First-principles data

| Compound | Case | Method | Remark | Result |
|---|---|---|---|---|
| splitting of the Si–Si bond of the SiGe model cluster SiF<sub>3</sub>-Si(SiH<sub>3</sub>)<sub>2</sub>GeH<sub>3</sub> in water with OH⁻ as the etching species | plus 3 explicit H2O, etchant conc. 1 M, proceeding associatively | LC-ωPBE-D3(BJ)/SMD//B3LYP-D4 | this method missed its lab check; the change with temperature is unreliable | log10 k (Eyring, per bond, k in s⁻¹, 80 °C, 1 M etchant) 2.4 |
| Hf(OSiH<sub>3</sub>)<sub>2</sub>(OH)-OSiH<sub>3</sub> + HF<sub>2</sub>⁻ reaction in water (Hf–O bond breaking, Hf silicate cluster model) | 3 additional explicit waters, etchant concentration 1 mol/L, via initial coordination of the entering group to the metal | PBE0-D3(BJ)/SMD//B3LYP-D4 | this method missed its lab check; the change with temperature is unreliable; the metal has fewer neighbors than in many solids, so may react far more easily than its film; the metal may hold too few waters; ωB97M-V's barriers on metals are below measured ones; forms with a further bridge, which can be much lower, were left out | log10 k (Eyring, per bond, k in s⁻¹, 80 °C, 1 M etchant) 4.2 |
| aqueous cleavage of the Si-O bond of Si(OH)2-O in the ring Si(OH)2O(SiH2O)4 (a cluster model of SiO2) by OH⁻ with N(CH3)4⁺ | associative mechanism, 3 additional explicit waters, preformed etchant complex at 1 mol/L | ωB97M-V/C-PCM//B3LYP-D4 | this method missed its lab check; the change with temperature is unreliable | base-10 logarithm of the per-bond Eyring rate in s⁻¹ at 80 °C and a pre-associated etchant concentration of 1 mol L⁻¹ 4.9 |
| scission of the Si-N bond of Si(NH<sub>2</sub>)<sub>3</sub>-NH<sub>2</sub> (a Si3N4 model cluster) by HF<sub>2</sub>⁻ in aqueous solution | plus 2 explicit H2O, etchant conc. 1 M, proceeding associatively | DLPNO-CCSD(T)/CBS//B3LYP-D4 plus ωB97M-V/SMD solvation | this method missed its lab check; the change with temperature is unreliable; ωB97M-V's Si-N barriers are far below those from measured etch rates | log10 k (Eyring, per bond, k in s⁻¹, 80 °C, 1 M etchant) 4.4 |
| reaction in which aqueous F⁻ cleaves the Si-H bond of SiH<sub>2</sub>(OH)-H | plus 3 explicit H2O, etchant conc. 1 M, proceeding associatively | ωB97M-V/C-PCM//B3LYP-D4 | this method missed its lab check; the change with temperature is unreliable | log10 k (Eyring, per bond, k in s⁻¹, 80 °C, 1 M etchant) 0.1 |
| acidic Si–Ge hydrolysis (cluster: Si(OH)<sub>3</sub>-GeH<sub>3</sub>, model for: SiGe, etchant: aq. H<sub>3</sub>O⁺) | plus 3 explicit H2O, etchant conc. 1 M, proceeding associatively | LC-ωPBE-D3(BJ)/SMD//B3LYP-D4 | this method missed its lab check; the change with temperature is unreliable; probably too high, as the hydronium must stay beside the bond; ωB97M-V's barriers for Ge and SiGe are far above those from measured etch rates | log10 k (Eyring, per bond, k in s⁻¹, 80 °C, 1 M etchant) -9.8; log10 k (Eyring, per bond, k in s⁻¹, 160 °C, 1 M etchant) -7.6 |
| water-induced rupture of the Ge–Ge bond in the model germanium cluster GeH(OH)<sub>2</sub>-GeH<sub>3</sub> with the aid of NH<sub>3</sub> in aqueous medium | plus 3 explicit H2O, etchant conc. 1 M, proceeding associatively | r2SCAN-D4/SMD//B3LYP-D4 | this method missed its lab check; the change with temperature is unreliable; ωB97M-V's barriers for Ge and SiGe are far above those from measured etch rates | log10 k (Eyring, per bond, k in s⁻¹, 80 °C, 1 M etchant) -2.5 |
| Si–Ge bond oxidation by aqueous H<sub>2</sub>O<sub>2</sub>/HF in the SiH<sub>3</sub>-GeH<sub>3</sub> cluster model of SiGe | 1 mol dm⁻³ preassociated etchant, 3 further water molecules treated explicitly, oxidation in more than one elementary step | ωB97M-V/C-PCM//B3LYP-D4 | this method missed its lab check; the change with temperature is unreliable; ωB97M-V's barriers for Ge and SiGe are far above those from measured etch rates | base-10 logarithm of the per-bond Eyring rate in s⁻¹ at 80 °C and a pre-associated etchant concentration of 1 mol L⁻¹ -9.0 |
| aqueous-phase H<sub>2</sub>SO<sub>5</sub> oxidation of the Si-H bond in SiH<sub>3</sub>-H | extra explicit H2O: 3, etchant: 1 M and preassociated, oxidation: single-step | ωB97M-V/C-PCM//B3LYP-D4 | this method missed its lab check; the change with temperature is unreliable; B3LYP-D4 and ωB97M-V disagree, so the saddle may be misplaced; probably too high, as this functional overestimates saddles with a long O-O bond | base-10 logarithm of the per-bond Eyring rate in s⁻¹ at 80 °C and a pre-associated etchant concentration of 1 mol L⁻¹ -11.9; base-10 logarithm of the per-bond Eyring rate in s⁻¹ at 130 °C and a pre-associated etchant concentration of 1 mol L⁻¹ -9.6 |
| aqueous Si-Ge scission with HF<sub>2</sub>⁻ as the etching species (Si(GeH<sub>3</sub>)(OH)<sub>2</sub>-GeH<sub>3</sub> cluster for SiGe) | plus 6 explicit H2O, etchant conc. 1 M, proceeding associatively | LC-ωPBE-D3(BJ)/SMD//B3LYP-D4 | this method missed its lab check; the change with temperature is unreliable; ωB97M-V's barriers for Ge and SiGe are far above those from measured etch rates | log10 k (Eyring, per bond, k in s⁻¹, 80 °C, 1 M etchant) 2.8 |
| rupture of the Si–Si bond in SiHF<sub>2</sub>-SiH<sub>3</sub> (a cluster representing silicon) by hydrolysis in aqueous medium with NH<sub>3</sub> as promoter | plus 3 explicit H2O, etchant conc. 1 M, proceeding associatively | r2SCAN-D4/SMD//B3LYP-D4 | this method missed its lab check; the change with temperature is unreliable | log10 k (Eyring, per bond, k in s⁻¹, 80 °C, 1 M etchant) 5.5 |
| Si(SiH<sub>3</sub>)<sub>3</sub>-Cl + HF<sub>2</sub>⁻ (Si-Cl cleavage in water, cluster model of halogen-etched Si) | 1 explicit waters beyond the reactants, c(etchant) = 1 mol/L, associative | r2SCAN-D4/SMD//B3LYP-D4 | this method missed its lab check; the change with temperature is unreliable; with so few waters the barrier may be far off | log10 k (Eyring, per bond, k in s⁻¹, 80 °C, 1 M etchant) 8.5 |